First-principles data

| Crystal | Case | Method | Remark | Shortest N-Si bond distance [Å] | max. N-Si bond distance [Å] | Height relative to the topmost heavy atom of the surface before adsorption [Å] |
|---|---|---|---|---|---|---|
| bare monoclinic-phase HfO2 (001) substrate | N atom (in H7NSi3; bonded to 3 Si) of reacted trisilylamine (split into H8NSi3 (on Hf and O) and H (on Hf)), surface coverage 0.95 nm⁻² | r2SCAN+rVV10 | the surface is metastable, as it has a lower form; other products may be lower | 1.70 | 1.77 | 1.9 |